Computed values

| formula | symmetry | case | method | remark | result |
|---|---|---|---|---|---|
| W3S5Te | - | neutral W vacancy (next to 5 S and 1 Te) in a sheet, 27-atom cell | PBE | doubtful | E_vac − E_CBM 4.77 eV |
| YIn2N3(010) slab | Immm, no. 71 | 4.8 Å thick | PBE+rVV10L | - | ionization energy 4.08 eV |